1. CuBeGaSe3 (Cm, #8): r²SCAN+rVV10 bulk modulus 75 GPa